Within PBEsol, silver diphosphide (P21/c, No. 14) is found to have a shortest interatomic distance of 2.199 Å. Within PBEsol, PdAu4 (C2/m, No. 12) is found to have a shortest interatomic distance of 2.819 Å. Within PBE, BiAlO3 (C2/m, No. 12) is found to have a shortest interatomic distance of 1.870 Å. ZnWO4 (P2/c) was studied in PBE, where its shortest interatomic distance equals 1.813 Å. ordered LiCl0.75Br0.25 (C2/m, No. 12) was studied in PBEsol, where its shortest interatomic distance equals 2.499 Å. Within PBE, TaNbCN (Cm, No. 8) is found to have a shortest interatomic distance of 2.227 Å. Rh2Cu3Al5 (Cm, No. 8) was studied in PBE, where its shortest interatomic distance equals 2.454 Å. Within PBE, ordered Ge0.5Sn0.5O2 (P21/c, No. 14) is found to have a shortest interatomic distance of 1.887 Å.